Simulation summary

Q: What does GGA-PBEsol give for antipolar orthorhombic (Pbca) HfO2 with La on 3.12% of the cation sites and V on 3.12% of the cation sites (stress-free, one quasi-random Hf30LaVO64 cell) (remark: not checked against measurements)?
A: The energy relative to the polar orthorhombic Pca2_1 phase is -13.8 meV per formula unit.

Q: What does optB88-vdW//rev-vdW-DF2 give for HCHO adsorbed on Rh(100) (remark: the same calculation in rev-vdW-DF2 missed its lab check)?
A: The ΔE_ads (negative for stable adsorption) is -1.44 eV and the formation energy referenced to gas-phase CH4, H2O and H2 is 0.83 eV.

Q: What does LAK on r2SCAN geometries give for an O atom (bonded to 1 Ga and 2 Zn; 3.29 Å from the defect) at an O vacancy (charge 0; the missing O was bonded to 1 Ga and 2 Zn; nearest metals Zn at 1.6 Å, Ga at 1.6 Å, Zn at 2.1 Å, Zn at 3.3 Å and Ga at 3.3 Å) in In-Ga-Zn oxide (amorphous, 1:1:2 metal atomic ratio) (remark: such values missed their lab check; a learned potential made the glass; includes a lasting rearrangement of the glass)?
A: The ¹⁷O QCC (C_Q) is 4.45 MHz.

Task: estimate the HSE06 ΔSCF on r2SCAN+rVV10 geometries result for a C atom (bonded to H and 2 C; one of 3 alike) of intact adsorbed MgCp2 on amorphous Al2O3 with a surface fluorine density of 7.2 nm⁻² (coverage 0.90 per nm²) (remark: its lab check passed, but had no case like this; one small patch, and a learned potential made the glass; the surface is metastable, as it has a lower form; partly dissociated, with a bond stretched by over 18%; a bond of the surface opens).
Answer: C 1s core ionization energy (relative to the vacuum level of the surface with no adsorbate, calibrated using one experimental peak) 290.82 eV

Q: What does rev-vdW-DF2 give for Al(CH3CH(CH2)CH3)3 adsorbed on Al-terminated RuAl(100) precovered with 1.9 acac per nm² (1.61 nm² cell, acac: acetylacetonate)?
A: The net Bader charge of the adsorbate is -0.09 e, the adsorption-induced work function change is 1.15 eV and the highest harmonic vibrational frequency of the adsorbate is 3038 cm⁻¹.

Task: estimate the r2SCAN+rVV10 result for a surface Ta atom (bonded to 3 N, and to 2 C and O of the adsorbate; level with the adsorbate-free surface's top heavy atom; one of 2 alike) beside reacted hexafluoroacetylacetone (enol) (split into C5HF6O2 (on Ta) and H (on Ta)) on bare θ-TaN(0001), ending in Ta (coverage 1.12 per nm²) (remark: the surface is metastable, as it has a lower form; other products may be lower).
Answer: smallest bonded Ta–N distance 2.22 Å, longest Ta–N bond length 2.26 Å, d_min(Ta_surf–C_ads) 2.13 Å, d_max(Ta–C_ads) 2.46 Å and Ta–O bond length to the adsorbate 2.25 Å

Task: estimate the r2SCAN with half a core hole result for an O atom (neighbours Ga at 1.84 Å (which has 4 O), Ga at 1.88 Å (6 O), Ga at 1.98 Å (6 O)) in amorphous ternary oxide containing indium and gallium in a mole ratio of 1 to 5 (defect-free, quenched sample 3, rearranged to a lower form, 1 eV broadening, energy scale calibrated to ZnO's measured peak) (remark: not checked against measurements; a learned potential made the glass).
Answer: O K-edge XAS peak cross-section (1st of 3 peaks) 0.91 Mb, O K-edge absorption cross section at the 2nd of 3 peaks 1.39 Mb and photoabsorption cross-section σ at the 3rd of 3 O K-edge peaks 1.26 Mb

Task: estimate the HSE06 (partly with r2SCAN force constants) + T-matrix and Boltzmann transport result for Be replacing Sn in rutile SnO2 (P42/mnm) (charge -2, Be relaxed off the site, no free-carrier scattering, 1e20 defects/cm³, averaged over directions) (remark: the same calculation in r2SCAN missed its lab check on dopants that give free carriers; the defect's scattering is probably a little low).
Answer: phonon thermal conductivity at 200 K 39.6 W/(m·K), phonon thermal conductivity at 400 K 22.4 W/(m·K) and phonon thermal conductivity at 600 K 15.9 W/(m·K)

Task: estimate the PBEsol on HSE06 geometries result for the complex formed by Zr replacing Hf and Ti replacing Hf in baddeleyite-type HfO2 (charge -1, spin 1/2, about C1 symmetry, nucleus: Ti with 7 O at 2.03 to 2.32 Å, part of the defect and with the most spin) (remark: transition-metal guests' couplings missed their lab check; much of the isotropic part may be the PAW potential's error; the orbital term is left out, and may be large).
Answer: ⁴⁷Ti Fermi contact term a_iso 32.7 MHz

Task: estimate the r2SCAN with semicore states result for an In atom (bonded to 6 O at 2.13 to 2.30 Å) in In-Ga-Zn oxide (amorphous, 10:1:1 metal atomic ratio) (defect-free, quenched sample 7) (remark: such values missed their lab check, which had only other elements; a learned potential made the glass).
Answer: C_Q(¹¹⁵In) 224 MHz

Task: estimate the rev-vdW-DF2 result for single H atom on the (100) facet of CoSi terminated by both Co and Si, precovered with 17.9 H per square nanometre (1.17 nm² cell).
Answer: nearest-neighbour H_ads–Co_surf distance 1.55 Å and nearest-neighbour H_ads–Si_surf distance 1.82 Å

Task: estimate the r2SCAN+rVV10 result for the band of the skeletal bend at CH bonded to two C and Ru (mixed with the bend of CH bonded to two C and Ru; skeletal bend at Ru bonded to two C and 9 Ru; the higher in wavenumber of 2 such; one mode per cell) at the reacting site after the step C5H5* → C5H4* + H* (earlier: Cp is adsorbed alone) on bare Ru(0001) (1.0 nm² cell) (remark: such values missed their lab check in r2SCAN+rVV10; the product may have lower forms).
Answer: harm. freq. 787 cm⁻¹

Q: What does r2SCAN-D4//ωB97X-D3(BJ) give for gaseous Ni(SiHCl2)(tmeda)Cl (tmeda: tetramethylethylenediamine)?
A: The relative energy of the triplet state (singlet taken as zero) is 26.5 kJ/mol.

Q: What does a mean-field microkinetic model on optB88-vdW//rev-vdW-DF2 (worse than guessing on published processes) give for thermal ALD of Ir on Ir(211) using Ir(C2H4)2(acac) and O2 (doses: 10 Pa for 2 s then 100 Pa for 10 s, with 5 s purges, acac: acetylacetonate) (remark: this model missed its lab check; every site acts as a step edge in the model; the model has no sink for the precursor's carbon, so any that stays limits growth; crowding rests on a rough rule; self-limited growth; the outcome rests on a by-product's vapour pressure, which is very unsure)?
A: The net Ir growth per cycle at 400 °C is 1.2 atoms/nm².

Task: estimate the HSE06 on r2SCAN geometries result for an O atom (bonded to 2 In and 2 Ga; 2.33 Å from the defect) at interstitial H (charge +1; as a hydroxyl; nearest metals Ga at 2.5 Å, In at 2.7 Å, In at 2.7 Å, Ga at 2.8 Å and In at 3.1 Å) in amorphous ternary oxide containing indium and gallium in a mole ratio of 1 to 1 (remark: such values missed their lab check; a learned potential made the glass).
Answer: ¹⁷O QCC (C_Q) 2.76 MHz

Task: estimate the r2SCAN+rVV10 result for the band of the O-H stretch of OH bonded to Si (2 modes per cell) at the reacting site before the step O-H* + SiMe3(NEt2) → O-SiMe2(NEt2)* + CH4 on a-SiO2 terminated by OH at an areal density of 4.1 nm⁻² (1.5 nm² cell) (remark: such values missed their lab check in r2SCAN+rVV10; one small patch, and a learned potential made the glass).
Answer: position of the band's lowest-lying mode in the harmonic approximation 3831 cm⁻¹, position of the band's highest-lying mode in the harmonic approximation 3861 cm⁻¹, harmonic frequency (E ⊥ surface) 3859 cm⁻¹ and IR frequency in the harmonic approximation, with the E-field along the surface 3835 cm⁻¹